ruthenium in P6₃/mmc, no. 194, scandium on the ruthenium sublattice at the γ_us configuration for (0001) slip by 1/3[11̄00]; RPBE on r²SCAN geometries (remark: not checked against measurements; the reference site may not be converged); segregation energy (on the site nearest the fault plane, negative if bound) -0.674 eV
silver in Fm3̄m, no. 225, fluorine interstitial at an intrinsic-type stacking fault with (111) fault plane; RPBE on rescaled r²SCAN geometries (VASP) (remark: not checked against measurements); segregation energy (on the lowest site in the fault, negative if bound) -0.112 eV
nickel monoaluminide in Pm3̄m, no. 221, Mo substituting for Al at the (110) antiphase boundary, R = 1/2[11̄1], after in-plane sliding away from the ideal structure; r²SCAN (remark: not checked against measurements); segregation energy (on the site nearest the fault plane, negative if bound) -0.375 eV
scandium trialuminide in Pm3̄m, no. 221, Zr substituting for Al at the (111) antiphase boundary, fault vector 1/2[11̄0]; RPBE on r²SCAN geometries (remark: not checked against measurements); segregation energy (on the site nearest the fault plane, negative if bound) -0.317 eV; segregation energy (on the lowest site near the fault, negative if bound) -1.519 eV
Ge in Fd-3m, interstitial K at the coherent twin boundary on (111), charge +1; HSE06 on r²SCAN geometries (VASP) (remark: not checked against measurements); segregation energy (on the lowest site in the fault, negative if bound) -1.264 eV
iridium in Fm3̄m, no. 225, silver on the iridium sublattice at the γ_us configuration for (111) slip by 1/6[112̄]; PBEsol on r²SCAN geometries (remark: not checked against measurements); segregation energy (on the site nearest the fault plane, negative if bound) -0.307 eV
Mn in place of one Mo atom 2.3 Å below the stepped Mo(321) surface; r²SCAN+rVV10 on rescaled rev-vdW-DF2 geometries (remark: the same calculation in rev-vdW-DF2 missed its lab check on pure metals; reference state: its moment differs between functionals, so its structure may too); segregation energy (from the like site 4.0 Å deep, negative if this site is favored) 0.00 eV
B substituting for one Nb atom at a depth of 3.3 Å in Si-terminated NbSi₂(101̄2), B shifts off the site during geometry optimization; RPBE on rescaled rev-vdW-DF2 geometries (remark: the same calculation in rev-vdW-DF2 missed its lab check on pure metals; metastable, as the impurity lies lower away from the site; reference state: metastable, as the impurity lies lower away from the site); segregation energy (from the like site 4.1 Å deep, negative if this site is favored) -0.93 eV
silicon carbide in P6₃mc, no. 186, P_C at the (4,4) quadruple Shockley stacking fault (4SSF) on (0001), 4H polytype, Zhdanov stacking sequence running towards the silicon face, in the +1 charge state; r²SCAN (VASP) (remark: not checked against measurements; uncertain by about 0.01 eV from the potential step across the fault); segregation energy (on the site nearest the fault plane, negative if bound, from the bulk's cubic site, from the side of the polar fault on which the guest's energy is lower) 0.143 eV; segregation energy (on the lowest site near the fault, negative if bound, from the bulk's cubic site, from the side of the polar fault on which the guest's energy is lower) 0.098 eV
zinc selenide in F4̄3m, no. 216, substitutional Cl on the Se site at the (111) intrinsic stacking fault, net charge +1 e; PBEsol on r²SCAN geometries (remark: not checked against measurements); segregation energy (on the site nearest the fault plane, negative if bound, from the side of the polar fault on which the guest's energy is lower) -0.009 eV; segregation energy (on the lowest site near the fault, negative if bound, from the side of the polar fault on which the guest's energy is lower) -0.012 eV
ruthenium aluminide in Pm3̄m, no. 221, V substituting for Al at the unstable stacking fault for [001] slip on the (110) plane; RPBE on r²SCAN geometries (remark: not checked against measurements; the reference site may not be converged; the straight path's top, though a path that relaxes sideways is lower); segregation energy (on the site nearest the fault plane, negative if bound) 0.446 eV; segregation energy (on the lowest site near the fault, negative if bound) -0.001 eV
titanium in P6₃/mmc, no. 194, substitutional Cr solute on the Ti site at the (0001) deformation fault (I2); r²SCAN (remark: not checked against measurements; this method probably overstates the magnetism); segregation energy (on the site nearest the fault plane, negative if bound) -0.088 eV; segregation energy (on the lowest site near the fault, negative if bound) -0.114 eV